We ran PBEsol on Si: silicon with 2 C and 1 O added, and 1 Si removed, structure c982c6 and found that its total energy change from the initial state is -0.45 eV.